DFT results

| formula | case | theory | remark | E_mix (reference: HfZrS2Se2 and HfZrS2Te2 sheets of the same type) [meV atom⁻¹] |
|---|---|---|---|---|
| ordered Hf0.5Zr0.5STe0.5Se0.5 | 2D slab | HSE | doubtful: it includes the strain energy of another functional's geometry | 0.401 |